Within r²SCAN+rVV10, the reaction Hf(NMe2)4 → Hf(NMe2)3* + NMe2* (Hf(NMe2)4 = tetrakis(dimethylamido)hafnium) at a full inhibitor layer of diethyl disulfide (bound by Et2S2 → 2 C2H5S*; 2.5 per nm²) on clean Ru(0001) surface (surface cell area 1.57 nm²) (remark: the inhibitors move aside, over an unknown barrier) is found to have a transition-state Bader charge of the reacting Ru atom of 0.19 e, a transition-state Bader charge of the reacting Hf atom of 2.34 e and a transition-state Bader charge of the reacting N atom of -1.07 e.